DFT results

Crystal  System  Method  Remark  Result
porous organosilicate glass (SiCOH) with two methyl groups to three Si (modelled as Si27C18O45H54)  reaction Si-O + HBr → Si-Br + H-O of one molecule with one Si-O bond, at one 1.62 Å bond picked as typical, with the attacked Si bonded to 4 O, and the leaving O to 2 Si at an angle of 141° to the bond  r2SCAN+rVV10  the glass is a bond-switching model  zero-point correction to the energy of the molecule beside the bond before it reacts (relative to the free gas and the empty glass) 0.05 eV; zero-point correction to the reaction energy (from the free gas and the empty glass) 0.14 eV
amorphous hydrogenated silicon carbonitride (a-SiCN:H) containing 39 at.% hydrogen (Si36N22C28H54 model)  reaction Si-C + CH3OH → Si-OCH3 + H-C of one molecule with one Si-C bond, one bond chosen as representative, 1.89 Å long, coordination 3 N + 1 C at the attacked Si and 2 H + 2 Si at the leaving C, angles to the bond at that C 107°, 110°, 115°  r2SCAN+rVV10  the glass is a bond-switching model  zero-point correction to the energy of the molecule beside the bond before it reacts (relative to the free gas and the empty glass) 0.04 eV; zero-point correction to the transition-state energy (relative to the free gas and the empty glass) -0.07 eV; zero-point correction to the reaction energy (from the free gas and the empty glass) 0.13 eV
B- and P-doped silica glass with B:P:Si = 3:2:14 (simulated as Si28B6P4O75)  reaction B-O + HCl → B-Cl + H-O of one molecule with one B-O bond, single representative site, bond length 1.36 Å, bond angle 137° at the leaving O, nearest neighbors 3 O for the attacked B and 1 B and 1 Si for the leaving O  r2SCAN+rVV10  the glass is a bond-switching model  zero-point correction to the energy of the molecule beside the bond before it reacts (relative to the free gas and the empty glass) 0.07 eV
hydrogenated amorphous silicon carbonitride (SiCN:H) with 21% H (modelled as Si46N32C26H28)  reaction Si-N + HF → Si-F + H-N of one molecule with one Si-N bond, at one 1.81 Å bond picked for a low transition state, with the attacked Si bonded to 2 N and 2 C, and the leaving N to 3 Si at angles of 95° and 130° to the bond  r2SCAN+rVV10  the glass is a bond-switching model; this glass's gap and easiest reactions may be those of defects  zero-point correction to the energy of the molecule beside the bond before it reacts (relative to the free gas and the empty glass) 0.03 eV; zero-point correction to the reaction energy (from the free gas and the empty glass) 0.14 eV
Si4O5N2 in non-crystalline form  reaction Si-O + H2O → Si-OH + H-O of one molecule with one Si-O bond, one typical bond, r = 1.61 Å, θ(Si–O–Si) = 149°, nearest neighbors of attacked Si: 3 O and 1 N, of leaving O: 2 Si  r2SCAN+rVV10  a learned potential made the glass  zero-point correction to the energy of the molecule beside the bond before it reacts (relative to the free gas and the empty glass) 0.10 eV; zero-point correction to the transition-state energy (relative to the free gas and the empty glass) 0.07 eV
a-Si:H supercell of composition H12Si108 (hydrogen atomic fraction 10%)  reaction Si-H + H2 → Si-H + H2 of one molecule with one Si-H bond, at one representative 1.5 Å bond, attacked Si with bond lengths Si–H 1.50 Å and Si–Si 2.33, 2.35 and 2.48 Å, leaving H bonded to 1 Si  r2SCAN+rVV10  a learned potential made the glass; some cells of the glass have a lower form  zero-point correction to the energy of the molecule beside the bond before it reacts (relative to the free gas and the empty glass) 0.09 eV
Si30C10O55H30 supercell representing OSG (SiCOH) with 1 terminal methyl per 3 Si  reaction Si-O + HF → Si-F + H-O of one molecule with one Si-O bond, single reaction site picked for a low TS: breaking bond 1.63 Å, first shell of attacked Si 4 O, first shell of leaving O 2 Si, angle at leaving atom 127°  r2SCAN+rVV10  the glass is a bond-switching model  zero-point correction to the energy of the molecule beside the bond before it reacts (relative to the free gas and the empty glass) 0.07 eV; zero-point correction to the transition-state energy (relative to the free gas and the empty glass) -0.01 eV; zero-point correction to the reaction energy (from the free gas and the empty glass) 0.09 eV